Simulation summary

Formula & Symmetry & Case & Functional & Remark & Result \\
\hline
MgAu2F8 & No. 12 & O_F (site 1 of 3), 1 in 24 & DD-r2SCANH & - & calculated widest gap near the Fermi level 6.013 eV; calculated gap between filled and empty levels 6.013 eV; net spin moment of the cell 1 μB; largest spin moment on one atom 0.866 μB \\
Li2SiO3 & Cmc21 & (110) surface, 9.3 Å film & r2SCAN+D3(BJ) & doubtful: it includes the strain energy of another functional's geometry & surface energy 1.3 J/m2 \\